DFT results

Task: estimate the DFT-PBEsol result for Al3TaTi2(010) (space group Cmmm) (17.8 Å thick film).
Answer: E_vac − E_F 4.01 eV

Q: What does DFT-HSE06 give for a (010) slab of CoPtGe (roughly 9 angstroms thick, using the ordered phase's crystallographic axes)?
A: The E_vac − E_F is 4.96 eV.

Q: What does TASK give for Sn2Al2Ba(100) (space group I4/mmm) (9.3 Å thick film)?
A: The E_vac − E_F is 3.80 eV.

Q: What does DFT (LDA) give for YAsS(010) (space group Pnma) (5.7 Å thick film)?
A: The E_vac − E_F is 4.84 eV.

Q: What does DFT-r2SCAN give for a (001) film of Hf2Zn3 (about 8 Å thick)?
A: The E_vac − E_F is 4.39 eV.

Task: estimate the DFT-r2SCAN result for the (001) surface of Mn (space group Cmcm) (13.1 Å film) (remark: doubtful).
Answer: E_vac − E_F 4.86 eV
As measured, Mn (I-43m) has a work function of 4.1 eV (photoelectric).

Task: estimate the DFT-r2SCAN result for the (001) surface of NbNi2 (space group I4/mmm) (15.6 Å film).
Answer: E_vac − E_F 5.11 eV

Q: What does DFT-PBEsol give for Ga3Co4V(100) (space group I4/mmm) (8.0 Å thick film)?
A: The E_vac − E_F is 4.88 eV.

Task: estimate the DFT-PBEsol result for ZrScGe(001) (space group P4/nmm) (15.0 Å thick film).
Answer: E_vac − E_F 3.15 eV

Q: What does SOGGA give for AlMoWTi(110) (space group F-43m) (4.4 Å thick film)?
A: The E_vac − E_F is 4.52 eV.

Task: estimate the DFT (LDA) result for the (100) surface of U2Fe2Sn (space group P4/mbm) (7.2 Å film).
Answer: E_vac − E_F 3.52 eV

Task: estimate the DFT-HSE06 result for a (100) slab of PtTi2 (thickness t ≈ 8 Å).
Answer: E_vac − E_F 3.69 eV